Q: What does r²SCAN+rVV10 give for a-Hf0.4Si0.37Al0.23O1.885 (remark: a learned potential made the glass)?
A: The vibrational specific heat (harmonic, T = 100 K) is 0.154 J/(g K), the vibrational specific heat (harmonic, T = 150 K) is 0.238 J/(g K), the vibrational specific heat (harmonic, T = 200 K) is 0.308 J/(g K), the vibrational specific heat (harmonic, T = 250 K) is 0.364 J/(g K), the vibrational specific heat (harmonic, T = 300 K) is 0.408 J/(g K) and the vibrational specific heat (harmonic, T = 400 K) is 0.470 J/(g K).

Task: estimate the r²SCAN+rVV10 result for Zn0.36Mg0.27Sn0.22In0.15Ox glass (remark: a learned potential made the glass).
Answer: vibrational specific heat (harmonic, T = 500 K) 0.549 J/(g K) and vibrational specific heat (harmonic, T = 600 K) 0.565 J/(g K)

Task: estimate the r2SCAN result for amorphous Mo72Ti16Nb12 (remark: a learned potential made the glass; some cells are partly ordered).
Answer: vibrational specific heat (harmonic, T = 100 K) 0.181 J/(g K), vibrational specific heat (harmonic, T = 150 K) 0.228 J/(g K), vibrational specific heat (harmonic, T = 200 K) 0.250 J/(g K), vibrational specific heat (harmonic, T = 250 K) 0.261 J/(g K), vibrational specific heat (harmonic, T = 300 K) 0.268 J/(g K) and vibrational specific heat (harmonic, T = 400 K) 0.275 J/(g K)

Task: estimate the r²SCAN+rVV10 result for a-Si0.52La0.35Al0.13O1.76 (remark: a learned potential made the glass).
Answer: vibrational specific heat (harmonic, T = 500 K) 0.606 J/(g K) and vibrational specific heat (harmonic, T = 600 K) 0.636 J/(g K)

Q: What does r²SCAN+rVV10 give for amorphous C70Si19H11 at 2.460 g/cm³ (remark: a learned potential made the glass)?
A: The vibrational specific heat (harmonic, T = 500 K) is 1.17 J/(g K) and the vibrational specific heat (harmonic, T = 600 K) is 1.30 J/(g K).

Task: estimate the r²SCAN+rVV10 result for a-La0.8Ti0.2O1.6 (remark: a learned potential made the glass).
Answer: vibrational specific heat (harmonic, T = 100 K) 0.182 J/(g K), vibrational specific heat (harmonic, T = 150 K) 0.258 J/(g K), vibrational specific heat (harmonic, T = 200 K) 0.309 J/(g K), vibrational specific heat (harmonic, T = 250 K) 0.344 J/(g K), vibrational specific heat (harmonic, T = 300 K) 0.367 J/(g K) and vibrational specific heat (harmonic, T = 400 K) 0.396 J/(g K)

Q: What does r2SCAN give for amorphous W74P18Pt8 (remark: a learned potential made the glass)?
A: The vibrational specific heat (harmonic, T = 500 K) is 0.155 J/(g K) and the vibrational specific heat (harmonic, T = 600 K) is 0.156 J/(g K).

Task: estimate the r²SCAN+rVV10 result for a-(P2O5)0.4(Al2O3)0.2(Na2O)0.35(K2O)0.05 (remark: a learned potential made the glass).
Answer: vibrational specific heat (harmonic, T = 100 K) 0.354 J/(g K), vibrational specific heat (harmonic, T = 150 K) 0.508 J/(g K), vibrational specific heat (harmonic, T = 200 K) 0.627 J/(g K), vibrational specific heat (harmonic, T = 250 K) 0.722 J/(g K), vibrational specific heat (harmonic, T = 300 K) 0.798 J/(g K) and vibrational specific heat (harmonic, T = 400 K) 0.912 J/(g K)

Q: What does r²SCAN+rVV10 give for a-Ti0.65Bi0.2Pb0.15O1.75 (remark: a learned potential made the glass)?
A: The vibrational specific heat (harmonic, T = 500 K) is 0.466 J/(g K) and the vibrational specific heat (harmonic, T = 600 K) is 0.481 J/(g K).

Q: What does r2SCAN give for W0.6Zr0.4 amorphous alloy (remark: a learned potential made the glass)?
A: The vibrational specific heat (harmonic, T = 100 K) is 0.123 J/(g K), the vibrational specific heat (harmonic, T = 150 K) is 0.146 J/(g K), the vibrational specific heat (harmonic, T = 200 K) is 0.155 J/(g K), the vibrational specific heat (harmonic, T = 250 K) is 0.160 J/(g K), the vibrational specific heat (harmonic, T = 300 K) is 0.163 J/(g K) and the vibrational specific heat (harmonic, T = 400 K) is 0.166 J/(g K).

Task: estimate the r²SCAN+rVV10 result for a-Zn0.4Ga0.3Sn0.3O1.45 (remark: a learned potential made the glass).
Answer: vibrational specific heat (harmonic, T = 100 K) 0.194 J/(g K), vibrational specific heat (harmonic, T = 150 K) 0.284 J/(g K), vibrational specific heat (harmonic, T = 200 K) 0.353 J/(g K), vibrational specific heat (harmonic, T = 250 K) 0.405 J/(g K), vibrational specific heat (harmonic, T = 300 K) 0.443 J/(g K) and vibrational specific heat (harmonic, T = 400 K) 0.491 J/(g K)

Q: What does r²SCAN+rVV10 give for amorphous C65H35 at 1.858 g/cm³ (remark: a learned potential made the glass)?
A: The vibrational specific heat (harmonic, T = 100 K) is 0.210 J/(g K), the vibrational specific heat (harmonic, T = 150 K) is 0.383 J/(g K), the vibrational specific heat (harmonic, T = 200 K) is 0.568 J/(g K), the vibrational specific heat (harmonic, T = 250 K) is 0.758 J/(g K), the vibrational specific heat (harmonic, T = 300 K) is 0.948 J/(g K) and the vibrational specific heat (harmonic, T = 400 K) is 1.30 J/(g K).

Q: What does r2SCAN give for B10Cu33Ti57 amorphous alloy (remark: a learned potential made the glass)?
A: The vibrational specific heat (harmonic, T = 100 K) is 0.267 J/(g K), the vibrational specific heat (harmonic, T = 150 K) is 0.359 J/(g K), the vibrational specific heat (harmonic, T = 200 K) is 0.408 J/(g K), the vibrational specific heat (harmonic, T = 250 K) is 0.437 J/(g K), the vibrational specific heat (harmonic, T = 300 K) is 0.455 J/(g K) and the vibrational specific heat (harmonic, T = 400 K) is 0.475 J/(g K).

Q: What does r2SCAN give for a-Ir29N13Ni53Si5 (remark: a learned potential made the glass)?
A: The vibrational specific heat (harmonic, T = 500 K) is 0.264 J/(g K) and the vibrational specific heat (harmonic, T = 600 K) is 0.267 J/(g K).

Task: estimate the r2SCAN result for amorphous Co62B17Fe14Ni7 (remark: a learned potential made the glass).
Answer: vibrational specific heat (harmonic, T = 100 K) 0.231 J/(g K), vibrational specific heat (harmonic, T = 150 K) 0.324 J/(g K), vibrational specific heat (harmonic, T = 200 K) 0.378 J/(g K), vibrational specific heat (harmonic, T = 250 K) 0.412 J/(g K), vibrational specific heat (harmonic, T = 300 K) 0.433 J/(g K) and vibrational specific heat (harmonic, T = 400 K) 0.458 J/(g K)

Task: estimate the r²SCAN+rVV10 result for a-Al0.36Si0.34Y0.3OxNy (N/(N+O) = 0.11) (remark: a learned potential made the glass).
Answer: vibrational specific heat (harmonic, T = 100 K) 0.215 J/(g K), vibrational specific heat (harmonic, T = 150 K) 0.343 J/(g K), vibrational specific heat (harmonic, T = 200 K) 0.448 J/(g K), vibrational specific heat (harmonic, T = 250 K) 0.534 J/(g K), vibrational specific heat (harmonic, T = 300 K) 0.602 J/(g K) and vibrational specific heat (harmonic, T = 400 K) 0.698 J/(g K)

Task: estimate the r²SCAN+rVV10 result for amorphous Si6Se94 (remark: a learned potential made the glass).
Answer: vibrational specific heat (harmonic, T = 100 K) 0.230 J/(g K), vibrational specific heat (harmonic, T = 150 K) 0.270 J/(g K), vibrational specific heat (harmonic, T = 200 K) 0.291 J/(g K), vibrational specific heat (harmonic, T = 250 K) 0.303 J/(g K), vibrational specific heat (harmonic, T = 300 K) 0.310 J/(g K) and vibrational specific heat (harmonic, T = 400 K) 0.318 J/(g K)

Q: What does r²SCAN+rVV10 give for a-Nb0.5Ta0.5O2.5 (remark: a learned potential made the glass)?
A: The vibrational specific heat (harmonic, T = 500 K) is 0.434 J/(g K) and the vibrational specific heat (harmonic, T = 600 K) is 0.450 J/(g K).

Q: What does r²SCAN+rVV10 give for amorphous Hf67La33 oxynitride with 36% N (remark: a learned potential made the glass)?
A: The vibrational specific heat (harmonic, T = 100 K) is 0.125 J/(g K), the vibrational specific heat (harmonic, T = 150 K) is 0.177 J/(g K), the vibrational specific heat (harmonic, T = 200 K) is 0.216 J/(g K), the vibrational specific heat (harmonic, T = 250 K) is 0.245 J/(g K), the vibrational specific heat (harmonic, T = 300 K) is 0.265 J/(g K) and the vibrational specific heat (harmonic, T = 400 K) is 0.291 J/(g K).

Q: What does r²SCAN+rVV10 give for amorphous Si61Y39 oxynitride with 31% N (remark: a learned potential made the glass)?
A: The vibrational specific heat (harmonic, T = 100 K) is 0.205 J/(g K), the vibrational specific heat (harmonic, T = 150 K) is 0.319 J/(g K), the vibrational specific heat (harmonic, T = 200 K) is 0.413 J/(g K), the vibrational specific heat (harmonic, T = 250 K) is 0.489 J/(g K), the vibrational specific heat (harmonic, T = 300 K) is 0.550 J/(g K) and the vibrational specific heat (harmonic, T = 400 K) is 0.638 J/(g K).

Q: What does r2SCAN give for amorphous Fe71B23Ge6 (remark: a learned potential made the glass)?
A: The vibrational specific heat (harmonic, T = 500 K) is 0.501 J/(g K) and the vibrational specific heat (harmonic, T = 600 K) is 0.511 J/(g K).

Task: estimate the r²SCAN+rVV10 result for a-Ta0.6Nb0.23La0.17O2.33 (remark: a learned potential made the glass).
Answer: vibrational specific heat (harmonic, T = 100 K) 0.147 J/(g K), vibrational specific heat (harmonic, T = 150 K) 0.212 J/(g K), vibrational specific heat (harmonic, T = 200 K) 0.262 J/(g K), vibrational specific heat (harmonic, T = 250 K) 0.299 J/(g K), vibrational specific heat (harmonic, T = 300 K) 0.327 J/(g K) and vibrational specific heat (harmonic, T = 400 K) 0.364 J/(g K)

Task: estimate the r²SCAN+rVV10 result for a-Si0.73Al0.27OxNy (N/(N+O) = 0.63) (remark: a learned potential made the glass).
Answer: vibrational specific heat (harmonic, T = 100 K) 0.184 J/(g K), vibrational specific heat (harmonic, T = 150 K) 0.341 J/(g K), vibrational specific heat (harmonic, T = 200 K) 0.485 J/(g K), vibrational specific heat (harmonic, T = 250 K) 0.610 J/(g K), vibrational specific heat (harmonic, T = 300 K) 0.715 J/(g K) and vibrational specific heat (harmonic, T = 400 K) 0.869 J/(g K)

Task: estimate the r2SCAN result for amorphous Fe67Nb20B13 (remark: a learned potential made the glass).
Answer: vibrational specific heat (harmonic, T = 100 K) 0.221 J/(g K), vibrational specific heat (harmonic, T = 150 K) 0.301 J/(g K), vibrational specific heat (harmonic, T = 200 K) 0.345 J/(g K), vibrational specific heat (harmonic, T = 250 K) 0.372 J/(g K), vibrational specific heat (harmonic, T = 300 K) 0.389 J/(g K) and vibrational specific heat (harmonic, T = 400 K) 0.408 J/(g K)